With r2SCAN+SOC, we obtain for a substitutional In impurity at the Si site (site 4 of 9) in ordered Ge<sub>0.5</sub>Si<sub>4.5</sub>C [Cm, monoclinic] (sublattice concentration 1/18) a density of states within about 0.4 eV of the Fermi level of 0.165 states/eV per atom. With DFT (PBEsol), we obtain for a neutral Co vacancy (4-fold site) in Hf4Co7Ge6 [Im-3m] (34-atom cell) a density of states within about 0.4 eV of the Fermi level of 0.533 states/eV per atom.